DFT results

Si-terminated MnP-type NiSi(001) with a flat, clean surface, cut with its top layer 0.93 Å above the next (Si) layer, primitive surface cell by LAK + Boltzmann transport (remark: the same calculation in r2SCAN missed its lab check on pure metals) -> diffuseness 1 - p of electron scattering (share of drift momentum lost, 0 if specular) 0.213, added resistivity times thickness per surface of a thick film (averaged over current directions) 3.82 μΩ cm nm, added resistivity times thickness per surface of a thick film (current along [010]) 5.91 μΩ cm nm, added resistivity times thickness per surface of a thick film (current along [100]) 1.71 μΩ cm nm, diffuseness 1 - p of electron scattering (share of drift momentum lost, 0 if specular) (before relaxation) 0.217, added resistivity times thickness per surface of a thick film (if it were fully diffuse) 17.95 μΩ cm nm